Simulation summary

## diffusion of the pair of substitutional Mn and a vacancy on Al sites along the Σ5 (310)[001] symmetric tilt grain boundary in CsCl-type IrAl
RPBE results
remark: not checked against measurements
segregation energy referenced to the identical defect in bulk IrAl (negative values favor segregation): 0.38 eV